DFT results

With LDA, we obtain for Co3Ni5Si3Ge in Pm (+1.12% shear strain between [001] and [100]) a density of states N(E) averaged over approximately EF ± 0.4 eV of 0.601 states/eV per atom, an E(ε) − E(0) of 0.288 meV/atom and a stress in shear of 0.805 GPa.

With PBEsol, we obtain for OsS2 in Pa-3 (lattice parameters set to OsSe2 values) (remark: doubtful) a density of states N(E) averaged over approximately EF ± 0.4 eV of 0.118 states/eV per atom.

With PBEsol, we obtain for WTaRh3Al7 in P312 (remark: doubtful) a density of states N(E) averaged over approximately EF ± 0.4 eV of 0.666 states/eV per atom.

With r2SCAN, we obtain for Ti6CN5 in P2/m (-3% uniaxial strain along [010]) a density of states N(E) averaged over approximately EF ± 0.4 eV of 0.374 states/eV per atom, an E(ε) − E(0) of 13.38 meV/atom and a uniaxial tensile stress (negative in compression) of -14.90 GPa.

Calculations on Ti3Ta2NbC6 in P3m1 with PBE yield a density of states N(E) averaged over approximately EF ± 0.4 eV of 0.289 states/eV per atom.

Calculations on WSiC2 in P63mc with PBEsol yield a density of states N(E) averaged over approximately EF ± 0.4 eV of 0.439 states/eV per atom.

Calculations on NbIrGe in Pnma (+1.5% biaxial strain in the (001) plane) with PBE yield a density of states N(E) averaged over approximately EF ± 0.4 eV of 0.504 states/eV per atom, an E(ε) − E(0) of 7.407 meV/atom and an average in-plane normal stress (+ tensile, − compressive) of 5.067 GPa.

With WC, we obtain for Ti3Co2Ni2Si5 in Pmm2 (+2% biaxial strain in the (001) plane) a density of states N(E) averaged over approximately EF ± 0.4 eV of 0.441 states/eV per atom.

With r2SCAN, we obtain for ZrTi6N7 in C2/m (under biaxial strain of +0.8% in the (001) plane) a density of states N(E) averaged over approximately EF ± 0.4 eV of 0.411 states/eV per atom, an E(ε) − E(0) of 2.089 meV/atom and an average in-plane normal stress (+ tensile, − compressive) of 4.448 GPa.

Calculations on SnSi9C2 in Cm (-3% [010] uniaxial strain) with LDA yield a density of states N(E) averaged over approximately EF ± 0.4 eV of 0.163 states/eV per atom and a uniaxial tensile stress (negative in compression) of -3.687 GPa.

With AM05, we obtain for As2Pb2O7 in Fd-3m (remark: doubtful) a density of states N(E) averaged over approximately EF ± 0.4 eV of 0.307 states/eV per atom.

Calculations on Hf4CNS2 in P312 with vdW-DF (remark: doubtful) yield a density of states N(E) averaged over approximately EF ± 0.4 eV of 0.324 states/eV per atom.

With WC, we obtain for Nb2CN in Pmmm a density of states N(E) averaged over approximately EF ± 0.4 eV of 0.425 states/eV per atom.

Calculations on Zr2Nb4C3N3 in P3m1 (under biaxial strain of -1.2% in the (10-10) plane) with PBE yield a density of states N(E) averaged over approximately EF ± 0.4 eV of 0.287 states/eV per atom, an E(ε) − E(0) of 6.623 meV/atom and an average in-plane normal stress (+ tensile, − compressive) of -7.542 GPa.

Calculations on MoCrSb4 in P2/m with r2SCAN yield a density of states N(E) averaged over approximately EF ± 0.4 eV of 0.377 states/eV per atom and a largest local magnetic moment (spin contribution) of 3.068 μB.

Calculations on Pt4GeSi3 in Pmn21 with PBEsol yield a density of states N(E) averaged over approximately EF ± 0.4 eV of 0.259 states/eV per atom.

Calculations on Nb2W2S7Se in P3m1 (+3% uniaxial strain along [1-100], other dimensions held) with GFN1-xTB (tight binding) yield a density of states N(E) averaged over approximately EF ± 0.4 eV of 0.527 states/eV per atom, an E(ε) − E(0) of 6.731 meV/atom and a uniaxial tensile stress (negative in compression) of 4.048 GPa.

Calculations on NbSn2 in Fddd (+1% uniaxial strain along [010]) with WC yield a density of states N(E) averaged over approximately EF ± 0.4 eV of 0.516 states/eV per atom.

With LDA, we obtain for W2Mo2Ge3Si5 in Pm (remark: doubtful: the average over energy may be far from the value at the Fermi level itself, and can even change the other way) a density of states N(E) averaged over approximately EF ± 0.4 eV of 0.174 states/eV per atom.

With PBEsol, we obtain for CoCu5Sn6 in P-3m1 (-2% uniaxial strain along [1-100]) a density of states N(E) averaged over approximately EF ± 0.4 eV of 0.424 states/eV per atom, an E(ε) − E(0) of 1.885 meV/atom and a uniaxial tensile stress (negative in compression) of -1.779 GPa.

Calculations on HfW2Mo3N6 in P-3m1 (pressure: 4 GPa) with PBE yield a density of states N(E) averaged over approximately EF ± 0.4 eV of 0.386 states/eV per atom.

With LDA, we obtain for C14 ZrMn2 (ISPIN = 1) a density of states N(E) averaged over approximately EF ± 0.4 eV of 1.369 states/eV per atom.

Calculations on In4B4As3Bi5 in Pmm2 (on the lattice of In4B4As3Sb5) with PBE+D3 yield a density of states N(E) averaged over approximately EF ± 0.4 eV of 0.246 states/eV per atom.

With LDA, we obtain for NbMo3S8 in Pmm2 (+4.5% [001] uniaxial strain) a density of states N(E) averaged over approximately EF ± 0.4 eV of 0.233 states/eV per atom.